{"formula": "triclinic O8 Sn1 Zr3", "sg": "P1", "case": "temperature: 300, grain: 20", "xc": "DFT-r2SCAN", "largest principal value of the r2SCAN BTE lattice thermal conductivity tensor at room temperature [W m⁻¹ K⁻¹]": 7.54, "directionally averaged lattice thermal conductivity κl at room temperature for a monoisotopic composition (Peierls–Boltzmann equation, r2SCAN) [W m⁻¹ K⁻¹]": 6.80, "τ_4ph⁻¹/τ_tot⁻¹ for heat-carrying modes (r2SCAN-BTE, T = 300 K) [%]": 4.1, "thermal-conductivity-weighted median phonon mean free path at room temperature from r2SCAN BTE calculations [nm]": 34.5, "lattice contribution to the thermal conductivity along a at room temperature (Boltzmann transport, r2SCAN functional) [W m⁻¹ K⁻¹]": 7.44, "κ_lat,b (300 K, BTE, r2SCAN) [W m⁻¹ K⁻¹]": 6.69}
{"formula": "orthorhombic Cu4 Ge4 Sc3", "sg": "Immm", "xc": "DFT-r2SCAN", "enthalpy of formation [eV per atom]": -0.61}
{"formula": "rhombohedral Al1 Zn1", "sg": "R-3m", "xc": "anisotropic Eliashberg theory in PBEsol", "Tc obtained by solving the anisotropic Eliashberg equations [K]": 0.6}
{"formula": "cubic N1 Ti3 Zr3", "sg": "Fd-3m", "xc": "DFT-r2SCAN", "theoretical band-gap energy [eV]": 0.00}
{"formula": "(112) tetragonal Be1 Fe2 surface", "sg": "I4/mcm", "xc": "DFT-r2SCAN", "surface energy [J/m²]": 2.66}
{"formula": "monoclinic Ca1 Te4 Y2", "sg": "P2/m", "xc": "r2SCAN+rVV10", "magnetic moment per atom [μB/atom]": 0.00}
{"formula": "AgZnInSe3", "sg": "I-42d", "case": "(001) surface", "xc": "r2SCAN+rVV10", "surface energy [J/m²]": 0.57}
{"formula": "YSc3O6", "sg": "Ia-3", "xc": "DFT-HSE06", "theoretical band-gap energy [eV]": 5.43}